Calculated properties

ordered HfSn0.5Ge0.5O4 in I-4m2 / hybrid DFT (HSE06) / harmonic mean of the directional hole effective masses: 1.476 m_e / excess enthalpy over a mechanical mixture of I41/amd HfGeO4 and I41/amd HfSnO4: 10.76 meV/atom
Zn2In2O5 in R3m / DFT (r2SCAN) / harmonic mean of the directional hole effective masses: 1.928 m_e
Ag2CdSnTeS2Se in Cm / DFT (r2SCAN) (remark: doubtful: the gap is so narrow that the bands may be inverted) / harmonic mean of the directional hole effective masses: 0.138 m_e
ordered Sn0.5Si0.5O2 in Pc / DFT (PBEsol) (remark: doubtful) / harmonic mean of the directional hole effective masses: 2.917 m_e
ordered ReS0.5Se0.5Te in P-1, freestanding sheet, 1 monolayer / rVV10 / harmonic mean of the directional hole effective masses: 1.329 m_e
Th2S2SeH2 in R-3m, freestanding sheet, 3-layer slab / r²SCAN+D3(BJ) (remark: doubtful) / harmonic mean of the directional hole effective masses: 0.971 m_e
ordered Rb2S0.5Se0.5 in P4/mmm / DFT (PBEsol) (remark: doubtful) / harmonic mean of the directional hole effective masses: 2.580 m_e
SbSeCl in C2/m, freestanding sheet, 2-layer slab / r²SCAN+D3(BJ) / harmonic mean of the directional hole effective masses: 0.650 m_e
Ca4Ag4BiSb3 in Pm / hybrid DFT (HSE06) / harmonic mean of the directional hole effective masses: 0.115 m_e / excess enthalpy over a mechanical mixture of Pnma CaAgSb and Pnma CaAgBi: 1.419 meV/atom
FeAsSe in P21/c / DFT (r2SCAN) / harmonic mean of the directional hole effective masses: 2.045 m_e
Pt3PdS8 in R-3m / r²SCAN+D3(BJ) / harmonic mean of the directional hole effective masses: 1.929 m_e
Hf3SiO8 in Immm / DFT (PBEsol) / harmonic mean of the directional hole effective masses: 1.712 m_e / excess enthalpy over a mechanical mixture of P42/mnm HfO2 and P42/mnm SiO2: 100.6 meV/atom
NaLi3Au4Br8 in R-3m / DFT (PBEsol) / harmonic mean of the directional hole effective masses: 1.430 m_e / excess enthalpy over a mechanical mixture of R-3m LiAuBr2 and R-3m NaAuBr2: 6.928 meV/atom
ordered Ba0.5Sr0.5ZrO3 in Imm2 / WC (remark: doubtful) / harmonic mean of the directional hole effective masses: 2.467 m_e
NbSe2IBr in P-1 / DFT-LDA (remark: doubtful) / harmonic mean of the directional hole effective masses: 1.420 m_e
Ag2SiTe3 in Cc / r²SCAN+D3(BJ)-ATM / harmonic mean of the directional hole effective masses: 0.217 m_e
Cu2MoSe4 in I-42m, freestanding sheet, 3-layer slab / r²SCAN+rVV10 / harmonic mean of the directional hole effective masses: 0.612 m_e
TiSnPtS6 in R3, freestanding sheet, 2-layer slab / r²SCAN+D3(BJ) / harmonic mean of the directional hole effective masses: 0.512 m_e
CaAgAuGeS2Se2 in C2 / PBEsol+D3(BJ) / harmonic mean of the directional hole effective masses: 0.539 m_e
Ga2Se5 in C2/m / r²SCAN+D3(BJ) / harmonic mean of the directional hole effective masses: 0.732 m_e / Voigt–Reuss–Hill shear modulus: 15.55 GPa / E_Hill: 38.01 GPa
AcGaF6 in R-3m / DFT (PBEsol) (remark: doubtful) / harmonic mean of the directional hole effective masses: 2.609 m_e
tantalum pentoxide (Ta2O5) in C2/m / DFT (r2SCAN) (remark: doubtful: it relaxed to a cell whose proportions differ from the given one's by over 8%) / harmonic mean of the directional hole effective masses: 1.270 m_e / Voigt–Reuss–Hill shear modulus: 26.12 GPa / E_Hill: 69.56 GPa / Voigt-Reuss-Hill Poisson ratio ν_VRH: 0.331 / longitudinal sound velocity v_l (polycrystalline): 4.156 km s⁻¹ / isotropic aggregate V_S: 2.087 km s⁻¹; vs experiment: Ta2O5 (amorphous): Young's modulus 140 GPa (film); Ta2O5 (phase not stated): shear modulus 58 GPa (effective C44 of textured sputtered film, surface acoustic waves), Poisson's ratio 0.23 (deposited film), longitudinal speed of sound 4.8 km/s (textured sputtered film, surface acoustic waves), transverse speed of sound 2.6 km/s (textured polycrystalline sputtered film)
HfGeO4 in P4/nbm / DFT (PBEsol) (remark: doubtful) / harmonic mean of the directional hole effective masses: 3.186 m_e
BaSrSbCl in R3m / hybrid DFT (HSE06) / harmonic mean of the directional hole effective masses: 0.624 m_e / Voigt–Reuss–Hill shear modulus: 6.46 GPa / E_Hill: 17.63 GPa / C11: 40.24 GPa / C12: 21.57 GPa / C13: 14.22 GPa